DFT results

LDA gives Ba-site-substituted BaTiO3 in the perovskite structure (7 Ca per 8 f.u.) (one quasi-random cell, stress-free, space group Pm) (remark: not checked against measurements) a theoretical bandgap of 2.42 eV.
LDA predicts that anatase TiO2 with 5 Ti replaced by Hf in a supercell of 8 formula units (one quasi-random cell, stress-free, space group P2) (remark: not checked against measurements) has a theoretical bandgap of 2.89 eV.
DD-PBE0 on r2SCAN+rVV10 geometries predicts that anatase TiO2 co-doped with 1 N and 1 F on O sites per 16 formula units (lowest arrangement found, stress-free, space group Pmm2) (remark: not checked against measurements) has a theoretical bandgap of 3.09 eV.
HSE06 on r2SCAN+rVV10 geometries predicts that a periodic (001) heterostructure of rutile-structured TiO2 and ZrO2 (2 and 1 cation planes in turn, stress-free, space group C2/c) (remark: not checked against measurements; the rutile cell can't hold a distortion that may lower it; its symmetry isn't settled) has a theoretical bandgap of 3.78 eV.
HSE06 on r2SCAN+rVV10 geometries predicts that tetragonal (P42/nmc) HfO2 with Be on 6.25% of the cation sites and compensating vacancies on 3.12% of the O sites (stress-free, one quasi-random Hf30Be2O62 cell) (remark: not checked against measurements; the tetragonal cell is distorted, and is tetragonal only on average) has a theoretical bandgap (counting any defect levels) of 5.76 eV.
r2SCAN predicts that antipolar orthorhombic (Pbca) HfO2 with Sn on 6.25% of the cation sites (stress-free, one quasi-random Hf30Sn2O64 cell) (remark: not checked against measurements) has a theoretical bandgap (counting any defect levels) of 4.49 eV.
HSE06 on r2SCAN+rVV10 geometries gives monoclinic (P21/c) ZrO2 with Ba on 6.25% of the cation sites and compensating vacancies on 3.12% of the O sites (clamped to the polar phase's (111) plane at 0% biaxial strain, in its own lowest orientation, one quasi-random Zr30Ba2O62 cell) (remark: not checked against measurements; the monoclinic phase is strongly distorted) a theoretical bandgap (counting any defect levels) of 5.33 eV.
r2SCAN predicts that magnesium-doped Hf0.5Zr0.5O2 in the polar Pca2_1 phase, Mg on 3.12% of cation sites with compensating V_O on 1.56% of O sites (clamped to the polar phase's (111) plane at +3% biaxial strain, in its own lowest orientation, one quasi-random Zr16Hf15MgO63 cell) (remark: not checked against measurements) has a theoretical bandgap (counting any defect levels) of 4.18 eV.